| Formula | Symmetry | System | Theory | Remark | Result |
|---|---|---|---|---|---|
| AgNiS₂ | P6₃/mmc | +2.25% biaxial strain parallel to (0001), zero out-of-plane strain | r²SCAN | - | spectral reflectance at 589 nm 49.30 %; n(589 nm) 3.077; extinction coefficient k at 589 nm 2.767; n(193 nm) 1.281; extinction coefficient k at 193 nm 1.083 |
| Y₄PSe₂S | P2/m | - | r²SCAN | - | spectral reflectance at 589 nm 41.15 %; n(589 nm) 0.970; extinction coefficient k at 589 nm 1.647; n(193 nm) 2.172; extinction coefficient k at 193 nm 1.746 |
| Hf₂Ir₂Co₂InGa | P4̄m2 | - | r²SCAN | - | spectral reflectance at 589 nm 44.33 %; n(589 nm) 4.468; extinction coefficient k at 589 nm 1.485; n(193 nm) 1.764; extinction coefficient k at 193 nm 2.477 |
| Ga4TeSe5 | C2 | - | r²SCAN | - | spectral reflectance at 589 nm 44.90 %; n(589 nm) 4.504; extinction coefficient k at 589 nm 1.550; n(193 nm) 1.669; extinction coefficient k at 193 nm 2.461 |
| rock-salt MgTe | - | +1% uniaxial deformation along [001] | HSE06+BSE | - | spectral reflectance at 589 nm 30.06 %; n(589 nm) 3.428 |
| Au₃InSb₂ | Cmcm | +2% uniaxial deformation along [100] | r²SCAN | - | spectral reflectance at 589 nm 78.01 %; n(589 nm) 1.799; extinction coefficient k at 589 nm 4.989; extinction coefficient k at 193 nm 1.818 |
| TiAl3-type Pd₃In | - | - | GGA-PBEsol | - | spectral reflectance at 589 nm 62.93 %; n(589 nm) 2.424; extinction coefficient k at 589 nm 3.800; extinction coefficient k at 193 nm 1.413 |
| Pb3Be3S2Se4 | Cm | - | HSE | doubtful: the k-mesh, or the interpolation on it, may be too coarse | spectral reflectance at 589 nm 27.25 %; n(589 nm) 3.182; extinction coefficient k at 589 nm 0.087 |
| Ir3PtAl4 | P2/m | - | GGA-PBEsol | - | spectral reflectance at 589 nm 52.68 %; n(589 nm) 2.939; extinction coefficient k at 589 nm 3.054; n(193 nm) 2.260; extinction coefficient k at 193 nm 1.907 |
| Al₃B₄N₆As | R3m | - | GGA-PBEsol | - | spectral reflectance at 589 nm 11.10 %; n(589 nm) 1.965; extinction coefficient k at 589 nm 0.224; n(193 nm) 2.761; extinction coefficient k at 193 nm 1.177 |
| Y₄LuP₅ | I4/m | +3% isotropic strain within the (001) plane | OFR2 | - | spectral reflectance at 589 nm 37.58 %; n(589 nm) 3.329; extinction coefficient k at 589 nm 1.611; n(193 nm) 1.689; extinction coefficient k at 193 nm 2.217 |
| In₃GaAs₃Sb | P4/mmm | - | LDA | - | spectral reflectance at 589 nm 71.05 %; n(589 nm) 3.974; extinction coefficient k at 589 nm 5.492; n(193 nm) 1.036; extinction coefficient k at 193 nm 2.259 |
| MgCd₂Zn₂O₅ | F222 | - | HSE | - | spectral reflectance at 589 nm 16.18 %; n(589 nm) 2.327; extinction coefficient k at 589 nm 0.190; n(193 nm) 1.873; extinction coefficient k at 193 nm 0.424 |
| Cu₃Sb₄ | C2/m | at 7.5 GPa | GGA-PBEsol | - | spectral reflectance at 589 nm 75.00 %; n(589 nm) 2.361; extinction coefficient k at 589 nm 5.145; n(193 nm) 0.816; extinction coefficient k at 193 nm 2.412 |
| AlSb₂GaN₄ | I4̄ | - | r²SCAN | - | spectral reflectance at 589 nm 33.53 %; n(589 nm) 1.881; extinction coefficient k at 589 nm 1.737; n(193 nm) 1.599; extinction coefficient k at 193 nm 1.937 |
| Ti₂Cu₃ | P4/nmm | - | MS-PBEl | doubtful | spectral reflectance at 589 nm 53.89 %; n(589 nm) 3.679; extinction coefficient k at 589 nm 3.166 |